Computed values

formula, case, method, remark, result
heterogeneous reaction Mo(PF₃)₆(gas) + 2 SiHCl₃(gas) + 2 H₂(gas) → MoSi₂(solid) + 6 PF₃(gas) + 6 HCl(gas), -, optB88-vdW//rev-vdW-DF2, "this method missed its lab check, putting depositions too far uphill", reaction free energy with each gas at 1 bar (200 °C) 1.04 eV; reaction free energy with each gas at 1 bar (300 °C) -0.06 eV; reaction free energy with each gas at 1 bar (400 °C) -1.15 eV
reaction 1/2 [RhCl(PF3)2]2(g) → Rh(s) + 2 PF3(g) + 1/2 Cl2(g), -, optB88-vdW//rev-vdW-DF2, "this method missed its lab check, putting depositions too far uphill", reaction free energy with each gas at 1 bar (300 °C) -0.02 eV
reaction Ni(tmeda)Cl2(g) + 2 Al(C2H5)3(g) → Ni(s) + 2 Al(C2H5)2Cl(g) + tmeda(g) + C2H4(g) + C2H6(g), tmeda: tetramethylethylenediamine, optB88-vdW//rev-vdW-DF2, "this method missed its lab check, putting depositions too far uphill", reaction free energy with each gas at 1 bar (200 °C) -3.13 eV; reaction free energy with each gas at 1 bar (300 °C) -3.43 eV; reaction free energy with each gas at 1 bar (400 °C) -3.73 eV
the reaction Ni(PF3)4(g) + 2 SiH2I2(g) → NiSi2(s) + 4 PF3(g) + 4 HI(g), -, rev-vdW-DF2, "this method missed its lab check, putting depositions too far uphill", reaction free energy with each gas at 1 bar (200 °C) -0.66 eV
reaction Sc(Me-amd)3(g) + 3 Al(CH3)3(g) → Al3Sc(s) + 3 CH3CHNCH3(g) + 9/2 C2H4(g) + 3 HCN(g) + 6 H2(g), "Me-amd: N,N'-dimethylacetamidinate", rev-vdW-DF2, "this method missed its lab check, putting depositions too far uphill", reaction free energy with each gas at 1 bar (400 °C) 0.80 eV